Simulation summary

Q: What does SevenNet-l3i5+D3(BJ) (machine-learned potential) give for InGaPSb (space group #25) ((100) in-plane biaxial strain of +2.4%)?
A: The ΔE vs. the undeformed cell is 8.658 meV/atom and the average in-plane stress (tensile positive) is 2.096 GPa.

Q: What does PBEsol+D3 give for NaLiBi₂Se₄ (space group #99) (remark: doubtful: it includes the strain energy of another functional's geometry)?
A: The ΔEf is -0.69 eV per atom.

Task: estimate the PET-OMAD-S (machine-learned potential) result for ordered In₀.₇₅Al₀.₂₅P (space group #160) ((0001) in-plane biaxial strain of +2%).
Answer: atomic volume 24.8 Å^3/atom

Task: estimate the PBE result for a free-standing 2D crystal of GeSe₂ (+3.2% in-plane biaxial strain).
Answer: IP 5.94 eV